Calculations on BeAg2TiSe4 (I-42m) (cell parameters taken from BeAg2TiS4) with r2SCAN yield a theoretical minimum direct band gap of 1.143 eV.
Calculations on ordered K0.5Na0.5Mg0.25Zn0.75P (Fmm2) (uniaxial strain ∥ [100]: +3%, transverse dimensions constant) with PBEsol yield a theoretical bandgap of 0.77 eV.
With PBEsol+DMFT, we obtain for TaNbInC (P-6m2) a largest local d moment surviving at long times in the paramagnet of 0.050 μB, a max. d-shell μ_inst of 1.701 μB and a QP mass enhancement of 1.045.
Calculations on SrCdZn2In (Imm2) with r2SCAN+SOC yield a density of states within about 0.2 eV of the Fermi energy of 0.436 states/eV per atom.
With LDA, we obtain for FeB-type lanthanum monosilicide a theoretical bandgap of 0.00 eV. As measured, it has a band gap of 0 eV (metallic, no gap).
Calculations on Li3TaS3Te (R3m) with r2SCAN-L (remark: doubtful) yield an electron band mass of 1.96 m₀.
Calculations on TlIrTe2 (P-3m1) with SG4 yield a lowest zone-centre optic mode frequency (negative when imaginary) of 37.67 cm-1.
With Tersoff (force field), we obtain for 4H-carborundum (biaxial ε_∥ = -0.5%, (10-10) plane) an elastic strain energy of 0.917 meV atom⁻¹ and a mean in-plane stress σ_∥ (positive = tensile) of -2.940 GPa.
With evGW0@r2SCAN, we obtain for RbMg4PAs2 (P4/mmm) a theoretical minimum direct band gap of 2.205 eV.
With rSCAN, we obtain for GaBP2 (P-4m2) (+2.4% biaxial strain in the (110) plane) an elastic strain energy of 12.46 meV atom⁻¹ and a mean in-plane stress σ_∥ (positive = tensile) of 5.285 GPa.
Calculations on RhPSe (P213) with HSE06 yield an a of 5.787 Å, a crystallographic density D_x of 7.294 g cm⁻³ and a mean distance to the closest neighbouring atom of 2.315 Å. Experimentally, RhPSe (P213) has a = 5.795 Å (pyrite type, 298 K, ordered) and a density of 7.26 g/cm³ (pyrite type, 298 K, ordered, X-ray density).
Calculations on ordered Mg0.5Hg0.5S (P3m1) with DD-r2SCANH yield a theoretical bandgap of 2.00 eV.